{"formula": "Co3Er2Ge5", "sg": "No. 15", "xc": "r2SCAN", "elastic constant C44 [GPa]": 80.5, "elastic constant C55 [GPa]": 62.4, "elastic constant C66 [GPa]": 84.5, "elastic constant C15 [GPa]": 14.8, "elastic constant C25 [GPa]": 0.3, "elastic constant C35 [GPa]": -0.5}
{"formula": "AlTiO3", "sg": "P1", "xc": "r²SCAN+U", "elastic constant C24 [GPa]": 7.3, "elastic constant C25 [GPa]": -34.6, "elastic constant C26 [GPa]": -11.0, "elastic constant C34 [GPa]": 0.6, "elastic constant C35 [GPa]": 1.0, "elastic constant C36 [GPa]": -5.1}
{"formula": "C8H12FeN2O4S", "sg": "No. 26", "xc": "r²SCAN+rVV10", "elastic constant C11 [GPa]": 118, "elastic constant C12 [GPa]": 28.4, "elastic constant C13 [GPa]": 22.7, "elastic constant C22 [GPa]": 45.1, "elastic constant C23 [GPa]": 24.1, "elastic constant C33 [GPa]": 48.3}
{"formula": "Ge2SbSe3", "sg": "No. 11", "xc": "r²SCAN+rVV10", "elastic constant C44 [GPa]": 13.3, "elastic constant C55 [GPa]": 19.4, "elastic constant C66 [GPa]": 18.7, "elastic constant C15 [GPa]": 0.1, "elastic constant C25 [GPa]": 1.8, "elastic constant C35 [GPa]": 5.4}
{"formula": "PdIr2Y4", "sg": "No. 166", "xc": "r2SCAN", "elastic constant C11 [GPa]": 152, "elastic constant C12 [GPa]": 73.9, "elastic constant C13 [GPa]": 81.5, "elastic constant C33 [GPa]": 137, "elastic constant C44 [GPa]": 52.3, "elastic constant C14 [GPa]": 16.4}
{"formula": "Rh4Hf", "sg": "No. 87", "xc": "r2SCAN", "elastic constant C11 [GPa]": 365, "elastic constant C12 [GPa]": 160, "elastic constant C13 [GPa]": 192, "elastic constant C33 [GPa]": 332, "elastic constant C44 [GPa]": 145, "elastic constant C66 [GPa]": 114}
{"formula": "Sr2Ca2BiSbO", "sg": "I4mm", "xc": "r²SCAN+rVV10", "elastic constant C11 [GPa]": 98.7, "elastic constant C12 [GPa]": 31.4, "elastic constant C13 [GPa]": 23.3, "elastic constant C33 [GPa]": 88.1, "elastic constant C44 [GPa]": 28.2, "elastic constant C66 [GPa]": 51.9}
{"formula": "CoNb2P6O21", "sg": "No. 14", "xc": "r²SCAN+U", "elastic constant C44 [GPa]": 36.9, "elastic constant C55 [GPa]": 43.5, "elastic constant C66 [GPa]": 48.0, "elastic constant C15 [GPa]": 22.1, "elastic constant C25 [GPa]": 9.1, "elastic constant C35 [GPa]": 22.8}